First-principles data

Calculations on Al2PSb in Pmc21 (at 4 GPa) with WC yield a calculated electronic band gap of 0.77 eV.
Calculations on monoclinic PbHgCs2S4 in C2 with PET-OMat-S (machine-learned potential) yield a bulk modulus B0 of 18 GPa.